First-principles data

pristine β-Si₃N₄(10-10), N atom (bonded to 3 H, and to Si of the surface) of intact adsorbed NH3, areal coverage of 0.76 per square nanometer by PBEsol ΔSCF on r2SCAN+rVV10 geometries (remark: its lab check passed, but had no case like this) -> N 1s core ionization energy (relative to the vacuum level of the surface with no adsorbate, calibrated using one experimental peak) 408.90 eV, N 1s BE shift from the substrate signal 5.24 eV
TiN(111)/o-Hf₀.₅Zr₀.₅O₂/TiN(111) heterostructure with extra O at an areal density of 5.6 nm⁻², added N atom (bonded to 3 Ti at 2.07 to 2.26 Å and 2 Hf at 2.09 to 2.26 Å; 1.5 Å outside the electrode's outer plane that the polarization points towards) at interstitial N (1.5 Å outside the electrode's outer plane that the polarization points towards) in a stack by LAK ΔSCF on r2SCAN geometries (remark: atoms' shifts narrowly missed their lab check; one small model of the interface; the oxide has a head-to-head domain wall; includes a wider rearrangement of the stack) -> N 1s BE (vs. EF, calibrated to one measured line) 397.18 eV, N 1s core-level shift relative to the mean binding energy inside the defect-free electrode 0.28 eV
clean AlN(10-10) surface, N atom (in C8H24N4Ta; bonded to 2 C and Ta; one of 2 alike) of reacted Ta(NMe2)5 (split into C8H24N4Ta (on Al and N) and C2H6N (on Al)), areal coverage of 0.59 per square nanometer by HSE06 ΔSCF on r2SCAN+rVV10 geometries (remark: its lab check passed, but had no case like this; other products may be lower) -> N 1s core ionization energy (relative to the vacuum level of the surface with no adsorbate, calibrated using one experimental peak) 404.48 eV, N 1s BE shift from the substrate signal 3.36 eV
clean monoclinic ZrO₂(-111) surface, N atom (bonded to 2 H and N, and to Zr of the surface; donating an H bond to O) of intact adsorbed N2H4, areal coverage of 0.75 per square nanometer by HSE06 ΔSCF on r2SCAN+rVV10 geometries (remark: its lab check passed, but had no case like this) -> N 1s core ionization energy (relative to the vacuum level of the surface with no adsorbate, calibrated using one experimental peak) 406.36 eV
hydroxylated (001) surface of monoclinic HfO₂ with 7.6 bridging OH groups per nm², N atom (in C8H25N4Sn; bonded to 2 C and Sn) of reacted Sn(NMe2)4 (turned into C8H25N4Sn (with H from the slab, on Hf and O)), areal coverage of 0.95 per square nanometer by HSE06 ΔSCF on r2SCAN+rVV10 geometries (remark: its lab check passed, but had no case like this; other products may be lower) -> N 1s core ionization energy (relative to the vacuum level of the surface with no adsorbate, calibrated using one experimental peak) 403.11 eV
nitrided SiO₂/Si(001), N atom (bonded to 3 Si at 1.73 to 1.77 Å; 2.8 Å from the defect's centre; 0.3 Å into the amorphous SiO2 from the interface) at a regular Si-Si bond with added S (charge 0; 0.9 Å into the Si from the interface) in a stack by r2SCAN ΔSCF on HSE06 geometries (remark: atoms' shifts narrowly missed their lab check; one small model of the interface) -> Si-VBM-referenced N 1s binding energy Eb with single-line calibration to experiment 397.24 eV
TiN(111) with a complete NH monolayer at the would-be N positions, surface N atom (bonded to 3 Ti, and to Si of the adsorbate; 0.1 Å above the adsorbate-free surface's top heavy atom) beside the adsorbed product of the step N-H* + SiH2(NEt2)2 → N-SiH2(NEt2)* + HNEt2, areal coverage of 1.08 per square nanometer by r2SCAN ΔSCF on r2SCAN+rVV10 geometries (remark: its lab check passed, but had no case like this; an idealized termination; the product may have lower forms) -> N 1s binding energy (referenced to the Fermi level, calibrated to one measured line) 396.42 eV, N 1s BE shift from the substrate signal -0.79 eV, N 1s BE shift from the substrate line (initial-state part only) -1.19 eV, final-state (screening) contribution to the N 1s binding energy shift from the substrate line 0.40 eV
clean GaN(10-10) surface, surface N atom (bonded to 3 Ga, and to Si of the adsorbate; level with the adsorbate-free surface's top heavy atom; one of 2 alike) beside reacted trisilylamine (split into H7NSi3 (on N) and 2 × H (on Ga)), areal coverage of 1.01 per square nanometer by HSE06 ΔSCF on r2SCAN+rVV10 geometries (remark: its lab check passed, but had no case like this; other products may be lower) -> N 1s core ionization energy (relative to the vacuum level of the surface with no adsorbate, calibrated using one experimental peak) 402.46 eV, N 1s BE shift from the substrate signal 0.67 eV
dried amorphous SiO2, with strained, exposed Si and 1.4 free OH per nm², N atom (bonded to 2 C and Ta; one of 3 alike) of intact adsorbed Ta(NMe2)5, coverage 0.69 per nm² by HSE06 ΔSCF on r2SCAN+rVV10 geometries (remark: its lab check passed, but had no case like this; one small patch, and a learned potential made the glass; the surface is metastable, as it has a lower form; at best metastable, as a reacted form is lower) -> N 1s core ionization energy (relative to the vacuum level of the surface with no adsorbate, calibrated using one experimental peak) 404.46 eV
Ge(100)(2×1) with 0.5 ML OH and 0.5 ML H paired on each dimer, with OH confined to one side of the row, N atom (in C11H24HfN3; bonded to H, 2 C and Hf; donating an H bond to O) of reacted HfCp(NMe2)3 (turned into C11H24HfN3 (with H from the slab, on O)), areal coverage of 0.78 per square nanometer by PBEsol ΔSCF on r2SCAN+rVV10 geometries (remark: its lab check passed, but had no case like this; other products may be lower) -> N 1s core ionization energy (relative to the vacuum level of the surface with no adsorbate, calibrated using one experimental peak) 404.29 eV